Calculated properties

Crystal; Symmetry; System; Method; Remark; Result; observed
Janus SnSSe; P3m1; atomically thin sheet, 3-layer stack; PET-OMat-S+D3(BJ) (machine-learned potential); -; energy of cleavage 0.4 J m⁻²; -
CoRuAl₂; Fm3̄m; neutral aluminum on the cobalt site (AlCo), 32-atom simulation cell; MS2; -; density of states within about 0.4 eV of the Fermi energy 0.272 states/eV per atom; -
Sc₄AlInN₆; C2/m; (010) surface plane, film 14.0 angstroms in thickness; DFT-r2SCAN; -; electron affinity (EA) 2.6 eV; -
TeSe₂; P1; -; DFT-PBEsol; -; alloy formation energy referenced to the P3121 phases of tellurium and selenium -23.41 meV per atom; -
WAl12; Im-3; (001) surface, 3.8 Å film; DFT-PBEsol; -; "mean NN distance 2.681 Å; slab thickness between the outermost nuclei 2.727 Å; minimum interatomic distance 2.663 Å"; -
ferroelectric orthorhombic HfO₂; -; (100) surface plane, film 10.4 angstroms in thickness; DFT-PBEsol; -; IP 7.2 eV; -
c-BN; -; (110) surface plane, film 5.1 angstroms in thickness; non-SCC DFTB+LJ (tight binding); -; computed energy gap 4.0 eV; bulk BN (cubic, F-43m): band gap = 6.4 eV
HfTiGe₂Si₂; F222; (110) surface plane, film 6.5 angstroms in thickness; DFT-PBEsol; doubtful: it includes the strain energy of another functional's geometry; surface energy σ 1.8 J m⁻²; -